Calculated properties

r2SCAN on HSE06 geometries predicts that the B(C)-B(C) complex in 3C-silicon carbide (3C polytype, charge -1, spin 1/2, about C2v symmetry, nucleus: C with 4 Si at 1.88 to 1.91 Å, 3.11 Å from the atom with the most spin, mean of 2 alike) (remark: in a test radical the isotropic part was over 25% off the all-electron value) has a ¹³C Fermi contact term a of 22.6 MHz and a dipolar ¹³C hyperfine coupling constant T (A∥ = a_iso + 2T) of 5.31 MHz.
PBEsol on HSE06 geometries predicts that Os on C's site in C [Fd-3m] (charge -1, spin 1/2, about C3v symmetry, nucleus: C with 4 C at 1.49 to 1.56 Å, 2.7 Å from the atom with the most spin, mean of 3 alike) has a ¹³C Fermi contact term a of 12.1 MHz, a dipolar ¹³C hyperfine coupling constant T (A∥ = a_iso + 2T) of 0.95 MHz and a Voronoi atomic spin population ρ of 0.019 electrons.